Simulation summary

[r2SCAN+rVV10] 6-cation-layer (10-11) free-standing slab of La2O3 in the hexagonal P-3m1 phase, 2×1 slab supercell, top and bottom each binding 5 H2O per 55 Å² cell, (hkl) in the 3.9 × 3.9 × 6.1 Å setting (remark: not checked against measurements): surface stress along the 7.86 Å cell edge (tensile positive) = 1.42 N/m, transverse surface stress (90° to the 7.86 Å cell axis, tensile > 0) = 0.62 N/m, magnitude of the surface shear stress along the 7.86 Å cell edge = 0.33 N/m